DFT results

Crystal & System & Theory & Remark & Energy of the transition state relative to the gas-phase reactant [eV] \\
\hline
reaction Mo(CH2CHCH2)Cp(CO)2* → Mo(cyclo[CCHCHCHCH])(CH2CHCH2)(CO)2* + H* on Mo(321) precovered with 1.8 (Cp) per nm² & surface cell area 1.67 nm² & optB88-vdW//rev-vdW-DF2 & the same calculation in rev-vdW-DF2 missed its lab check on clean surfaces' barriers & -3.71 \\
the reaction Si3H8* → SiH3SiHSiH3* + H* on Si-terminated C54-TiSi2(111) precovered with 10.3 CH3 per nm² & 1.36 nm² cell & rev-vdW-DF2 & this method missed its lab check on clean surfaces' barriers; the layer has a lower arrangement that the search missed; the surface itself rearranges; the layer rearranges into a lower form than its reference; may include a further rebuilding of the surface; the barrier may be too low, as DFT didn't follow the whole path & 1.19 \\
the reaction Ru(tmm)(CO)3* → Ru(CO)3* + tmm* on Ru(10-15) precovered with 8.9 O per nm² & 1.69 nm² cell, tmm: trimethylenemethane & r²SCAN+rVV10//rev-vdW-DF2 & the same calculation in rev-vdW-DF2 missed its lab check on clean surfaces' barriers; the layer has a lower arrangement that the search missed; the layer rearranges into a higher form than its reference, and a lower one may exist; the search may have missed a lower arrangement of the layer & -2.22 \\
reaction Ir(C2H4)2(Cp)* → Ir(C2H4)2* + (Cp)* on Ir(111) precovered with 5.6 NH per nm² & surface cell area 1.61 nm² & optB88-vdW//rev-vdW-DF2 & the same calculation in rev-vdW-DF2 missed its lab check on clean surfaces' barriers; counts from the reactant's rearranged layer; the search may have missed a lower arrangement of the layer; a lower path, on which other bonds change too, may exist; the saddle is mainly another motion than the bond's breaking & 0.64 \\
the reaction RhCl(CO)2* → Rh(CO)2* + Cl* on Rh(211) precovered with 10.3 B per nm² & 1.07 nm² cell & optB88-vdW//rev-vdW-DF2 & the same calculation in rev-vdW-DF2 missed its lab check on clean surfaces' barriers & -3.65 \\
*CH$_2$CHNCCH$_2$ → *CH$_2$CNCCH$_2$ + *H on the Co/Si-terminated CoSi$_2$(110) facet & - & optB88-vdW//rev-vdW-DF2 & the same calculation in rev-vdW-DF2 missed its lab check & -2.03 \\
the reaction Cu(dmap)2* → Cu(dmap)* + dmap* on Al-terminated θ-CuAl2(001) precovered with 2.7 C2H5 per nm² & 1.83 nm² cell, dmap: 1-dimethylamino-2-propoxide & rev-vdW-DF2 & this method missed its lab check on clean surfaces' barriers; the saddle has no imaginary mode on a rigid slab; the surface itself rearranges & -4.71 \\
reaction AlH3(N(CH3)3)* → AlH2(N(CH3)3)* + H* on Al-terminated Al3Ta(110) precovered with 3.6 N(CH3)2 per nm² & surface cell area 1.4 nm² & rev-vdW-DF2 & this method missed its lab check on clean surfaces' barriers; the layer rearranges into a higher form than its reference, and a lower one may exist; any barrier to entering the layer is left out; only an estimate, as no saddle converged; the top lies below the separated reactants or products & -0.60 \\